formula, symmetry, case, functional, volume [Å³/atom]
hexagonal Ba5Ga5Sn, P-6m2, +2.4% biaxial strain in the (0001) plane, DFT-PBEsol, 31.3
tetragonal Ir5Ni4, I4/mmm, -, SevenNet-l3i5 (machine-learned potential), 13.1